CH₂F₂ adsorbed on the clean α-Al₂O₃(0001) surface, coverage 0.73 per nm², intact by r²SCAN+rVV10 -> Bader net charge on the adsorbed molecule or its fragments -0.02 e, vacuum energy level shift on adsorption -0.11 eV
CHCHC adsorbed on Ru(0001) precovered with 11.8 O per nm², 1.02 nm² cell by RPBE//rev-vdW-DF2 (remark: the same calculation in rev-vdW-DF2 missed its lab check on clean surfaces; the layer rearranges into a higher form than its reference, and a lower one may exist) -> ΔE_form (ref. CH₄(g) and H₂(g)) 5.73 eV, coverage-induced change in adsorption energy from the clean surface (positive if weaker) 2.04 eV
amorphous SiO₂ with a surface OH density of 4.1 nm⁻², N atom (in C12H31MoN4; bonded to H, 2 C and Mo) of reacted Mo(NtBu)2(NMe2)2 (turned into C12H31MoN4 (with H from the slab, on O)), coverage 0.34 per nm² by r²SCAN ΔSCF on r²SCAN+rVV10 geometries (remark: its lab check passed, but had no case like this; one small patch, and a learned potential made the glass; the surface is metastable, as it has a lower form; other products may be lower) -> N 1s core-electron binding energy (CEBE) from the adsorbate-free substrate's vacuum level on a scale anchored to one measured line 405.17 eV
polar orthorhombic (Pca21) ZrO2 with Sn on 3.12% of the cation sites and uncompensated vacancies on 3.12% of the O sites, stress-free, one quasi-random Zr31SnO62 cell, uniform polarization reversal with the polar and spacer layers swapping roles by DFT-LDA (remark: the same calculation in r2SCAN+rVV10 missed its lab check; real films switch at far lower fields) -> forward intrinsic coercive field (maximum-slope estimate from the switching path) 8.0 MV/cm, E_c,int from the path's maximum slope, backward direction 8.1 MV/cm
Mo(110)-(2×1) with 0.5 ML of O in threefold hollow sites, surface Mo atom (bonded to 2 O and 10 Mo, and to N of the adsorbate; 1.0 Å below the adsorbate-free surface's top heavy atom) beside intact adsorbed SiMe2(NMe2)2, coverage 0.89 per nm² by r²SCAN on r²SCAN+rVV10 geometries -> net Bader charge of the molybdenum atom in the ground state 0.72 e, final-state partial charge on Mo from Bader analysis, including the charge of the core hole 0.26 e
amorphous multicomponent oxide with In, Ga and Zn cations in a mole ratio of 4:1:1, In atom (bonded to 6 O at 2.06 to 2.43 Å) (the lower in coupling of 2 such), defect-free, quenched sample 3 by r²SCAN with semicore states (remark: such values missed their lab check, which had only other elements; a learned potential made the glass) -> ¹¹⁵In C_Q -252 MHz
LiAl [Fd-3m], randomly placed Al atoms on Li sites, 6.2 per 100 lattice sites, or 12% of the Li sites, atoms at rest, averaged over directions by PBEsol + Kubo-Greenwood (remark: not checked against measurements; over 15% unsure, as the sampled cells differ; a cell changed shape, which a film might not allow) -> ρ_res 70.7 μΩ-cm, concentration-normalised residual resistivity of the defects 11 μΩ cm per % of sites
[Ni(C₅H₁₀NO₂S)(H₂O)₃]⁺ dissolved in water, octahedral, triplet, ligand bound by 1 amine N, 1 carboxyl O and 1 thioether S; ligand, in any protonation state: L-methioninate by B3LYP-D4/C-PCM with 12 explicit outer waters -> average distance from nickel to the coordinated carboxyl oxygen 2.067 angstrom, average Ni–N(amino) bond distance 2.074 angstrom, mean bond length from Ni to the ligand's thioether S 2.487 Å, average Ni–OH₂ bond length 2.116 angstrom, number of hydrogen bonds donated to outer-sphere water molecules 7, number of H-bonds accepted from outer-shell waters 6